First-principles data

Calculations on intermetallic NiPt2Al4 (C2/m, monoclinic) with PBEsol yield an avg. NN distance at the Ni site (6 neighbors) of 2.470 angstrom.